{"compound": "monoclinic GdBiV5O14(AsO4)", "space_group": "C2, no. 5", "method": "DFT-r2SCAN", "elastic shear modulus [GPa]": 22, "elastic modulus (E) [GPa]": 57}
{"compound": "tetragonal LiFePt2", "space_group": "P4/mmm, no. 123", "system": "neutral V_Fe", "method": "DFT-r2SCAN", "total magnetic moment difference (cell with one vacancy minus perfect cell) [Bohr magnetons]": -3.35}
{"compound": "monoclinic La2Zr3N6", "space_group": "C2/m, no. 12", "method": "DFT-r2SCAN", "magnetic moment [Bohr magnetons per atom]": 0.00}
{"compound": "BaSrSF2", "space_group": "I4mm", "method": "an estimate of Ce³⁺'s light (r2SCAN+U ΔSCF and a learned potential's force constants, scaled to measurement)", "estimated Ce³⁺ 5d–4f photoluminescence (PL) energy [eV]": 2.92}